Computed values

compound & system & functional & remark & result \\
\hline
the reaction CH2NH* → CHNH* + H* on Ru(10-11) & - & RPBE//rev-vdW-DF2 & - & activation energy (E$_{a}$) relative to the adsorbed reactant state 0.13 eV; apparent activation energy relative to the gas-phase reactant -1.33 eV \\
reaction step Ta(NH$_{2}$)F$_{3}$(ad) → Ta(HF)(NH)F$_{2}$(ad) over ε-TaN(10$\bar{1}$1) with nitrogen termination & - & rev-vdW-DF2 & this method missed its lab check & activation energy (E$_{a}$) relative to the adsorbed reactant state 2.05 eV \\
the reaction CH2CHC* → CHCHC* + H* on Si-terminated Mo3Si(110) & - & RPBE//rev-vdW-DF2 & - & activation energy (E$_{a}$) relative to the adsorbed reactant state 0.90 eV \\
reaction SiI* → I* + Si* on Si-terminated hexagonal MoSi2(10-11) & - & optB88-vdW//rev-vdW-DF2 & the same calculation in rev-vdW-DF2 missed its lab check; the barrier may be too low, as DFT didn't follow the whole path & activation energy (E$_{a}$) relative to the adsorbed reactant state 0.39 eV \\
surface dissociation step CH$_{3}$CHC* + * → CH$_{2}$CHC* + H* on N/Ti-terminated TiN(100) & - & optB88-vdW//rev-vdW-DF2 & the same calculation in rev-vdW-DF2 missed its lab check & activation energy (E$_{a}$) relative to the adsorbed reactant state 1.27 eV \\
the reaction MoO(OH)Br2* → MoOBr2* + OH* on Mo(111) & - & r2SCAN+rVV10//rev-vdW-DF2 & the same calculation in rev-vdW-DF2 missed its lab check & activation energy (E$_{a}$) relative to the adsorbed reactant state 0.35 eV \\
splitting of cyclo[CH$_{2}$CH$_{2}$CHCHCH] into cyclopentadiene and atomic hydrogen on nickel (111) (all species adsorbed) & - & r2SCAN+rVV10//rev-vdW-DF2 & the same calculation in rev-vdW-DF2 missed its lab check & activation energy (E$_{a}$) relative to the adsorbed reactant state 0.39 eV \\
surface dissociation step CCN* + * → C2* + N* on Co/Si-terminated CoSi(100) & - & r2SCAN+rVV10//rev-vdW-DF2 & the same calculation in rev-vdW-DF2 missed its lab check; the slab's lower magnetic state isn't used & activation energy (E$_{a}$) relative to the adsorbed reactant state 1.39 eV \\
reaction AlH2(Cp)* → AlH(Cp)* + H* on Al-terminated Al3Ti(110) & - & RPBE//rev-vdW-DF2 & - & activation energy (E$_{a}$) relative to the adsorbed reactant state 0.47 eV; apparent activation energy relative to the gas-phase reactant -0.86 eV \\
elementary step *CNH → *CN + *H on the Ni/Si-terminated (010) facet of NiSi in the cell setting with b < a < c & - & optB88-vdW//rev-vdW-DF2 & the same calculation in rev-vdW-DF2 missed its lab check & activation energy (E$_{a}$) relative to the adsorbed reactant state 0.89 eV \\
reaction Al(MeCp)I* → AlI* + (MeCp)* on Al/Sc-terminated Al3Sc(111) & - & RPBE//rev-vdW-DF2 & an adsorbate has partly split & activation energy (E$_{a}$) relative to the adsorbed reactant state 0.35 eV \\
dissociation of adsorbed SiH$_{2}$CH$_{2}$CHCH$_{2}$ into adsorbed SiHCH$_{2}$CHCH$_{2}$ and an adsorbed H atom on Si-terminated IrSi(011) (axes b < a < c) & - & rev-vdW-DF2 & this method missed its lab check & activation energy (E$_{a}$) relative to the adsorbed reactant state 0.29 eV \\
elementary step c-(CH$_{2}$CHCHCHCHCH)* → C$_{6}$H$_{6}$* + H* over Ir(211) & - & rev-vdW-DF2 & this method missed its lab check & activation energy (E$_{a}$) relative to the adsorbed reactant state 0.67 eV \\
elementary step SiH$_{3}$N(C(CH$_{3}$)(NCH$_{3}$))(CH$_{3}$)* → SiH$_{3}$* + Me-amd* on the silicon-terminated (111) surface of CoSi$_{2}$ & Me-amd: N,N'-dimethylacetamidinate & optB88-vdW//rev-vdW-DF2 & the same calculation in rev-vdW-DF2 missed its lab check & activation energy (E$_{a}$) relative to the adsorbed reactant state 0.89 eV; apparent activation energy relative to the gas-phase reactant -0.28 eV \\
the reaction Al(CH3)2Cl* → Al(CH3)Cl* + CH3* on Rh(111) & - & optB88-vdW//rev-vdW-DF2 & the same calculation in rev-vdW-DF2 missed its lab check; it probably has a faster way to split & activation energy (E$_{a}$) relative to the adsorbed reactant state 0.03 eV; apparent activation energy relative to the gas-phase reactant -1.88 eV \\
dissociation of adsorbed Cu(CH$_{3}$C(O)CHC(CH$_{2}$)O)(acac) into Cu(acac)* and CH$_{3}$C(O)CHC(CH$_{2}$)O* on Cu(111) & acac: acetylacetonate & rev-vdW-DF2 & this method missed its lab check & activation energy (E$_{a}$) relative to the adsorbed reactant state 0.47 eV \\
the reaction HCN* → CN* + H* on Si-terminated TiSi(210) (axes b < c < a) & - & r2SCAN+rVV10//rev-vdW-DF2 & the same calculation in rev-vdW-DF2 missed its lab check & activation energy (E$_{a}$) relative to the adsorbed reactant state 1.14 eV; apparent activation energy relative to the gas-phase reactant -0.78 eV \\
formation of CH$_{2}$* and N* from CH$_{2}$N* on the Mo/N-terminated β-Mo$_{2}$N(001) slab & - & optB88-vdW//rev-vdW-DF2 & the same calculation in rev-vdW-DF2 missed its lab check & activation energy (E$_{a}$) relative to the adsorbed reactant state 1.24 eV \\
the reaction Al(CH3CH(CH2)CH3)(iPr-amd)* → Al(iPr-amd)* + CH3CH(CH2)CH3* on Al/Co-terminated CoAl(110) & iPr-amd: N,N'-diisopropylacetamidinate & r2SCAN+rVV10//rev-vdW-DF2 & the same calculation in rev-vdW-DF2 missed its lab check; the slab's lower magnetic state isn't used; the top lies below the separated reactants or products & activation energy (E$_{a}$) relative to the adsorbed reactant state -0.03 eV \\
I atom transfer from adsorbed SiClI$_{2}$ to the Si-terminated (112) surface of tetragonal WSi$_{2}$, leaving SiClI* & - & r2SCAN+rVV10//rev-vdW-DF2 & the same calculation in rev-vdW-DF2 missed its lab check & activation energy (E$_{a}$) relative to the adsorbed reactant state 0.02 eV \\
the reaction Al(CH2CHCH2)Cl* → AlCl* + CH2CHCH2* on Al/Ni-terminated NiAl(110) & - & r2SCAN+rVV10//rev-vdW-DF2 & the same calculation in rev-vdW-DF2 missed its lab check; the saddle has no imaginary mode on a rigid slab & activation energy (E$_{a}$) relative to the adsorbed reactant state 0.20 eV \\
WF$_{2}$(a) → WF(a) + F(a) on the W(110) facet & - & optB88-vdW//rev-vdW-DF2 & the same calculation in rev-vdW-DF2 missed its lab check & activation energy (E$_{a}$) relative to the adsorbed reactant state 0.71 eV \\
the reaction SiF3I* → SiF2I* + F* on Si-terminated C54-TiSi2(111) & - & RPBE//rev-vdW-DF2 & a lower path, on which other bonds change too, may exist; only an estimate, as no saddle converged; the reactant is unbound in this method, so this means little & activation energy (E$_{a}$) relative to the adsorbed reactant state 0.94 eV \\
dissociation of adsorbed Ta(C$_{2}$H$_{4}$)Cl$_{4}$ into adsorbed TaCl$_{4}$ and C$_{2}$H$_{4}$ on the Al-terminated Al$_{3}$Ta(110) surface & - & r2SCAN+rVV10//rev-vdW-DF2 & the same calculation in rev-vdW-DF2 missed its lab check & activation energy (E$_{a}$) relative to the adsorbed reactant state 0.67 eV \\
reaction CH$_{2}$CHCH$_{2}$* → CH$_{2}$CH* + CH$_{2}$* on Si-terminated PtSi(011) (axes b < a < c) & - & RPBE//rev-vdW-DF2 & - & activation energy (E$_{a}$) relative to the adsorbed reactant state 1.87 eV \\